Simulation summary

R-3m Ca2AsI(10-14) on P-4m2 CdZnTe2(100) [zincblende (110)], fit 2 by r²SCAN+rVV10 → interfacial work of separation 0.586 J/m², shortest distance across the interface 2.64 Å, interface dipole -0.943 eV